{"formula": "K2Al3", "sg": "I4/mmm, No. 139", "case": "constrained to the K2In3 lattice", "xc": "HSE06 hybrid DFT", "calculated band gap [eV]": 0.49}